Simulation summary

| Crystal | Symmetry | Functional | Result |
|---|---|---|---|
| tetragonal Ir2CrW | I4/mmm | DFT (r2SCAN) | net magnetization 0.00 μB per atom |
| tetragonal Ni4SrGe6 | I-42m | DFT (r2SCAN) | V_zz at the Sr nucleus 6.75 ×10²¹ V/m²; asymmetry parameter η of the Sr EFG tensor 0.00; magnitude of the Sr quadrupole coupling constant 49.8 MHz; highest ν_NQR(Sr) 8.29 MHz; V_zz at the Ni nucleus -1.53 ×10²¹ V/m²; asymmetry parameter η of the Ni EFG tensor 0.68 |
| cubic ZnNi2Hf | Fm-3m | DFT (r2SCAN) | wavelength of the reflectance dip 440 nm; reflectivity at the dip wavelength 32 % |
| cubic Np3CdRb4O12 | Im-3m | r²SCAN shifted to the HSE06 gap | refractive index in the long-wavelength limit 2.07; high-frequency relative permittivity 4.30; refractive index n (λ = 589 nm) 2.14; Abbe number V_d 21; threshold energy for direct absorption of 1 per micrometer 4.08 eV; calculated absorption onset energy minus bandgap 0.69 eV |